HSE06-D3(BJ) on r2SCAN+rVV10 geometries run on an antiparallel bilayer of MoSi2N4 in AbBcBbA CbBaBbC stacking, sites lettered from the bottom, anions in capitals (remark: not checked against measurements; sensitive to the layer spacing, which this method didn't relax) finished: energy relative to AbBcBbA BaAcAaB stacking = 56.76 meV per unit cell